PBEsol + Boltzmann transport with a constant mean free path predicts that hcp caesium (r2SCAN structure) (remark: the same calculation in r2SCAN missed its lab check) has a Hall carrier density at 295 K from the absolute value of the average Hall coefficient of 1.11 ×10²² cm⁻³ and a Hall mobility per nm of mean free path at 295 K of 1.73 cm² V⁻¹ s⁻¹.
r²SCAN on r²SCAN+rVV10 geometries predicts that a surface Ga atom (bonded to 4 O, and to N of the adsorbate; 1.0 Å below the adsorbate-free surface's top heavy atom) beside intact adsorbed SiH3(NMe2) on OH-terminated amorphous InGaZnO4 (6.9 OH nm⁻²) (coverage 0.86 per nm²) (remark: one small patch, and a learned potential made the glass; the surface is metastable, as it has a lower form; partly dissociated, with a bond stretched by over 18%) has an initial-state Bader charge of Ga (no core hole) of 1.88 e and a Ga Bader charge (core-hole state, incl. hole charge) of 2.26 e.
DFT (PBEsol) predicts that the band of the antisymmetric N-H stretch of weakly hydrogen-bonded NH2 bonded to Al (6 modes per cell) on AlN(0001) slab with its topmost Al atoms present as 75% Al–NH2 and 25% Al–NH3 (1.0 nm² cell) (remark: not checked against measurements; the slab has an unscreened polarization field) has an out-of-plane IR intensity per cell of 0.9 km/mol.
harmonic transition-state theory on r²SCAN+rVV10//rev-vdW-DF2 predicts that the reaction AlH(Me-amd)* → AlH* + Me-amd* on Al-terminated RuAl(100) (Me-amd: N,N'-dimethylacetamidinate) (remark: the same calculation in rev-vdW-DF2 missed its lab check on barriers) has a log10 k_fwd (s⁻¹) at 200 °C of 9.5, a log10 k_fwd (s⁻¹) at 300 °C of 10.1, a log10 k_fwd (s⁻¹) at 400 °C of 10.5 and a log10 of the site-normalized backward rate constant in s⁻¹ at unit coverages, 300 °C of 10.0.
HSE06 hybrid DFT predicts that interstitial Fe in 4H-SiC [P63mc] (4H polytype, charge +1, spin 3/2, about C3v symmetry, nucleus: Si with 4 C at 1.86 to 1.88 Å, 3.93 Å from the atom with the most spin, mean of 3 alike) (remark: the isotropic part lacks core polarization) has an isotropic part of the ²⁹Si hyperfine tensor of -10.9 MHz and an anisotropic ²⁹Si hyperfine constant b (A∥ = a + 2b) of -1.20 MHz.
transition-state theory on HSE06-D3(BJ)//r²SCAN+rVV10 gives tetrakis(dimethylamido)molybdenum adsorbed on hydroxylated monoclinic ZrO2(-111), with 4.5 bridging OH per nm² (1.33 nm² cell, gas at 10 Pa) (remark: not checked against measurements; includes a rearrangement of the surface) a lg θeq for molecular adsorption at 250 °C, with no reactions considered of -2.4.
transition-state theory on ωB97M-V//r²SCAN+rVV10 gives HfCl4 adsorbed on a full inhibitor layer of acetylacetone (enol) (bound by Hacac + NH2* → C5H7O2* + NH3; 3.4 per nm²), less one molecule per cell, on a-Si3N4 with 4.3 NH2/nm² and 4.3 NH/nm² (1.16 nm² cell, gas at 10 Pa) (remark: not checked against measurements; one patch of a glass that a learned potential made; the slab has a lower form; with estimated vibrations) a lg θeq for molecular adsorption at 250 °C, with no reactions considered of -0.2.
ωB97M-V//ωB97X-D3(BJ) gives dissociative electron ionisation of isolated SiH3(OAc) (products: SiH3, rearranged OAc⁺, 2 e⁻) (remark: not checked against measurements) a thermochemical threshold Eth(0 K) of 12.56 eV.
r²SCAN with spin–orbit coupling + Boltzmann transport with a constant relaxation time gives antiperovskite SnY3C (r2SCAN structure) (remark: the same calculation in r2SCAN missed its lab check on Hall coefficients for a constant mean free path) a normal Hall coefficient at 295 K (low field, negative for n-type conduction) of -6.47 ×10⁻¹⁰ m³/C.
transition-state theory on rev-vdW-DF2//r²SCAN+rVV10 predicts that the reaction EtSH → SEt* + H* (by S-H scission, opening one of the surface's Si-O bonds; EtSH = ethanethiol) on methylated amorphous SiO2 with 2.8 Si-CH3/nm² and 1.4 OH/nm² (model of SiOCH) (1.45 nm² cell, gas at 10 Pa) (remark: this method missed its lab check on sticking probabilities; one patch of a glass that a learned potential made; the slab may have a lower form) has an Arrhenius activation energy for reaction from the adsorbed state (250 °C) of 1.46 eV, a log10(k/s⁻¹) from the adsorbed state at 250 °C of -3.0, a decadic logarithm of the reverse reaction rate constant, k in s⁻¹, at 250 °C of 3.6 and a log10 of the one-way (forward) rate per site in s⁻¹ at 250 °C, with no reverse reaction of -9.8.
r²SCAN+rVV10//rev-vdW-DF2 gives atomic Si adsorbed on Mo(110) precovered with 10.7 F per nm² (1.12 nm² cell) (remark: the same calculation in rev-vdW-DF2 missed its lab check on clean surfaces; the layer rearranges into a higher form than its reference, and a lower one may exist; the layer has a lower arrangement that the search missed) a formation energy relative to SiH4(g) and H2(g) of -0.70 eV and a ΔE_ads relative to the clean surface (positive = weaker adsorption) of 0.50 eV.
HSE06 hybrid DFT gives H_i in the interfacial region of GeO2 on Ge(001) (2.4 Å into the amorphous GeO2 from interface 1, bonded to 1 O at charge +1, bonded to 1 O at charge -1) (remark: one site in one model; the H stays a proton, with its electrons on the stack's own atoms) an integrated spin density in charge state -1 of 0.00 μB, a H–O bond length, the shortest bond of the H atom, in charge state -1 of 0.963 Å and a net atomic charge on the H atom from IAO population analysis, charge state -1 of 0.41 e.
r²SCAN+rVV10//rev-vdW-DF2 predicts that the reaction Ti(CH3CH(CH3)O)3* → Ti(CH3CH(CH3)O)2* + CH3CH(CH3)O* on Si-terminated C54-TiSi2(111) (remark: the same calculation in rev-vdW-DF2 missed its lab check; no saddle was found on the path) has a maximum energy along the proposed reaction path, relative to the adsorbed reactant of 0.95 eV.
PBE0-D3(BJ) predicts that the gas-phase reaction Al(OtBu)3 + NH3 → Al(NH2)(OtBu)2 + tBuOH (remark: not checked against measurements) has a reaction enthalpy at 298 K of 48.1 kJ/mol and a reaction entropy change at 298 K, 1 bar of 48 J/(mol K).
HSE06 ΔSCF on r²SCAN geometries gives Vac_O-Vac_Hf in HfSiO4 (hafnium(IV) silicate) [#141] (charge -2, atom: Hf with 7 O at 1.97 to 2.42 Å, 2.3 Å from the defect) (remark: such values missed their lab check, which had only other elements; the frozen core may make Hf's shifts 10 to 20% too large) a Hf 4f core-level binding energy shift from the defect-free crystal of -0.40 eV.
r2SCAN meta-GGA gives the Os_Hf defect in monoclinic hafnium(IV) oxide [#14] (net spin 1 μB at charge +3 and 2 μB at charge +2) (remark: from an extrapolated curve; such values missed their lab check) a Franck–Condon relaxation energy in charge state +3 after a vertical transition from charge state +2 of 0.65 eV and a Huang–Rhys factor in charge state +3, starting from the geometry of charge state +2 of 16.
optB88-vdW//rev-vdW-DF2 gives (CH3)3CNH(a) → CH3C(CH3)NH(a) + CH3(a), TiN(100), N/Ti termination (remark: not checked against measurements) a reaction energy at infinite separation of the adsorbed species of 0.67 eV.
r²SCAN with semicore states gives an O atom (bonded to 3 In and 1 Zn at 2.01 to 2.34 Å) in amorphous 3:1:2 indium-gallium-zinc oxide (defect-free, quenched sample 1) (remark: such values missed their lab check; a learned potential made the glass) a C_Q(¹⁷O) of 2.98 MHz.
r2SCAN meta-GGA gives an O atom (bonded to 3 In and 1 Ga; 3.62 Å from the defect) at interstitial H (charge +1; as a hydroxyl; nearest metals In at 2.5 Å, In at 2.6 Å, In at 2.8 Å, Ga at 3.1 Å and In at 3.1 Å) in amorphous 4:1:1 indium-gallium-zinc oxide (remark: such values missed their lab check; a learned potential made the glass) a C_Q(¹⁷O) of 2.53 MHz and an EFG tensor asymmetry of 0.48.
DD-PBE0 on HSE06 geometries gives Fe on Si's site in diamond cubic Si [Fd-3m] (charge +1, spin 3/2, about Cs symmetry, nucleus: Si with 4 Si at 2.32 to 2.36 Å, 3.95 Å from the atom with the most spin, mean of 2 alike) (remark: not fully relaxed; may be spin-contaminated; not a gapped ground state in this method; sensitive to the k-mesh; the isotropic part lacks core polarization) an isotropic part of the ²⁹Si hyperfine tensor of -3.37 MHz and an anisotropic ²⁹Si hyperfine constant b (A∥ = a + 2b) of -0.76 MHz.
HSE06 hybrid DFT gives full-Heusler Ga2IrLi (remark: not checked against measurements) a total Fermi surface area, summed over both spins of 36.4 Å⁻², a vF (Fermi-surface average) of 11.0 ×10⁵ m/s and a Fermi-level DOS per atom of 0.298 states/(eV atom).
transition-state theory on r²SCAN+rVV10 gives a single Au adatom on the Ir(111) surface (remark: this method missed its lab check on barriers) a rate constant k_hop(25 °C) per path, easiest direction of 1.5e+09 s⁻¹, a rate constant k_hop(100 °C) per path, easiest direction of 5.9e+09 s⁻¹ and a rate constant k_hop(250 °C) per path, easiest direction of 2.7e+10 s⁻¹.
DFT-LDA gives P42/nmc tetragonal Hf0.5Zr0.5O2, Sr on 6.25% of cation sites, compensating O vacancies on 3.12% of O sites (clamped to the polar phase's (111) plane at +2% biaxial strain, in its own lowest orientation, one quasi-random Hf15Zr15Sr2O62 cell) (remark: not checked against measurements; the tetragonal cell is distorted, and is tetragonal only on average) a shortest cell edge in the pseudocubic setting of 5.070 Å, an intermediate pseudocubic lattice parameter of 5.129 Å and a pseudocubic long-axis length of 5.130 Å.
LC-ωPBE-D3(BJ)/SMD//B3LYP-D4 with no outer waters gives the aqueous equilibrium [Hf(OH)4(H2O)2] + H4SiO4 ⇌ [Hf(H3SiO4)(OH)3(H2O)2] + H2O (ligand, in any protonation state: silicate) (remark: not checked against measurements, and ωB97M-V/SMD's mean absolute error on binding constants is 8.1 log units) a decadic logarithm of Keq at 25 °C of 4.4.